First-principles data

an O vacancy with added 2 H near the interface of orthorhombic Hf0.5Zr0.5O2(100) on amorphous SiO2, 5.9 Å into the orthorhombic Hf0.5Zr0.5O2 from interface 1
functional: DFT (r2SCAN)
remark: one site in one model; the passivant doesn't stay bonded at the defect; not checked against measurements
binding energy (positive if bound) relative to 2 separate atoms of interstitial H 6.2 Å into the orthorhombic Hf0.5Zr0.5O2 (Fermi level at the VBM of orthorhombic Hf0.5Zr0.5O2): -0.15 eV